First-principles data

Task: estimate the a learned potential, harmonic, on a structure that the potential relaxed and DFT didn't result for YTiRuO6 (P2/c).
Answer: lowest Γ-point optical phonon frequency from a machine-learned potential (negative if imaginary) 77 cm-1, MLIP highest zone-center phonon frequency without the non-analytical correction 751 cm-1, lowest cell-doubling zone-boundary phonon frequency (MLIP, imaginary modes shown as negative) 51 cm-1, imaginary soft-mode frequency from an ML potential (most negative value, 0 if none) 0 cm-1, maximum phonon frequency (machine-learning potential) 767 cm-1 and ⟨ωph⟩ (ML potential) 379 cm-1

Task: estimate the a learned potential, harmonic, on a structure that the potential relaxed and DFT didn't result for BSF7 (I23).
Answer: lowest Γ-point optical phonon frequency from a machine-learned potential (negative if imaginary) 37 cm-1, MLIP highest zone-center phonon frequency without the non-analytical correction 1205 cm-1, lowest cell-doubling zone-boundary phonon frequency (MLIP, imaginary modes shown as negative) -7 cm-1 and maximum phonon frequency (machine-learning potential) 1229 cm-1

Task: estimate the a learned potential, harmonic, on a structure that the potential relaxed and DFT didn't result for Ti3Ru2Ir3CuGe (R3m) (element: Ge).
Answer: lowest Γ-point optical phonon frequency from a machine-learned potential (negative if imaginary) 93 cm-1, MLIP highest zone-center phonon frequency without the non-analytical correction 315 cm-1, lowest cell-doubling zone-boundary phonon frequency (MLIP, imaginary modes shown as negative) 50 cm-1, imaginary soft-mode frequency from an ML potential (most negative value, 0 if none) 0 cm-1, maximum phonon frequency (machine-learning potential) 356 cm-1 and ⟨ωph⟩ (ML potential) 197 cm-1

Q: What does a learned potential, harmonic, on a structure that the potential relaxed and DFT didn't give for hafnium tungstate (C2/m)?
A: The lowest Γ-point optical phonon frequency from a machine-learned potential (negative if imaginary) is -173 cm-1, the MLIP highest zone-center phonon frequency without the non-analytical correction is 1046 cm-1, the lowest cell-doubling zone-boundary phonon frequency (MLIP, imaginary modes shown as negative) is -180 cm-1, the imaginary soft-mode frequency from an ML potential (most negative value, 0 if none) is -180 cm-1 and the maximum phonon frequency (machine-learning potential) is 1059 cm-1.